Formula, Space group, System, Functional, First-shell Te bond distance (max.) [Å]
AlGaTe3, Cc, "biaxial ε∥ = +2%, (100) plane", HSE06 hybrid DFT, 2.697